Simulation summary

Compound, Symmetry, System, Functional, r2SCAN work of adhesion to Au(111) [J m-2], r2SCAN wetting ratio with Au(111), r²SCAN-calculated excess energy per unit area of the interface with Au(111) [J m-2]
RhVO4, I4_1md, partner: Au(111), r2SCAN meta-GGA, 0.33, 0.19, 1.19